Simulation summary

At the r2SCAN+rVV10 level, N3SbZn2 [#44] shows a shear modulus of 68 GPa and a Young's modulus of 179 GPa. According to DFT (r2SCAN), O3RaSn [#194] has a shear modulus of 62 GPa and a Young's modulus of 158 GPa.